Task: estimate the DFT-r2SCAN result for Mn3NiIr4 in Pmmm, No. 47.
Answer: net magnetization 0.40 T and spin polarization at the Fermi level 26 %

Q: What does DFT-r2SCAN give for Yb4O4Se3 in C2/m, No. 12?
A: The net magnetization is 0.21 T and the spin polarization at the Fermi level is -91 %.

Task: estimate the DFT-r2SCAN result for RaLaZnAmO5 in Fmmm, No. 69.
Answer: net magnetization 0.51 T

Task: estimate the DFT-r2SCAN result for Mo3Fe3C in Fd-3m, No. 227.
Answer: net magnetization 1.01 T and spin polarization at the Fermi level 15 %

Q: What does DFT-r2SCAN give for FeCoPd6 in P4/mmm, No. 123?
A: The net magnetization is 0.78 T and the spin polarization at the Fermi level is -59 %.

Q: What does DFT-r2SCAN give for Ti4CoPd3 in P4/mmm, No. 123?
A: The net magnetization is 0.079 T and the spin polarization at the Fermi level is 22 %.

Q: What does DFT-r2SCAN give for CuMg2Ta2O8 in C2/c, No. 15?
A: The net magnetization is 0.081 T.

Task: estimate the DFT-r2SCAN result for Eu(CO3)F in C2, No. 5.
Answer: net magnetization 1.01 T

Q: What does r2SCAN+U give for BaEuVO4 in C2, No. 5?
A: The net magnetization is 0.96 T and the spin polarization at the Fermi level is 100 %.

Q: What does DFT-r2SCAN give for Y8GaAl2 in C2/m, No. 12?
A: The net magnetization is 0.031 T and the spin polarization at the Fermi level is -19 %.

Q: What does DFT-r2SCAN give for YbHfRh2 in P4/mmm, No. 123?
A: The net magnetization is 0.056 T and the spin polarization at the Fermi level is -66 %.

Task: estimate the r2SCAN+U+rVV10 result for K2Tl2CrCl6 in C2/m, No. 12.
Answer: net magnetization 0.14 T

Task: estimate the DFT-r2SCAN result for Y3NpS4 in R-3m, No. 166.
Answer: net magnetization 0.29 T and spin polarization at the Fermi level 9 %

Task: estimate the r2SCAN+U result for BiCo4O8 in C2/m.
Answer: net magnetization 0.077 T

Q: What does DFT-r2SCAN give for EuAl3AmO7 in Cmm2, No. 35?
A: The net magnetization is 0.95 T and the spin polarization at the Fermi level is 100 %.

Q: What does DFT-r2SCAN give for FrNa4Hg3F12 in Im-3?
A: The net magnetization is 0.039 T and the spin polarization at the Fermi level is -100 %.